DFT results

tetragonal Be1 F5 K3 in I4/mcm was studied in hybrid DFT (HSE06), where its computed VBM–CBM gap equals 8.78 eV.
Within hybrid DFT (HSE06), trigonal Hf1 P2 Zn1 in P3m1 is found to have a calculated density of 6.45 g/cc.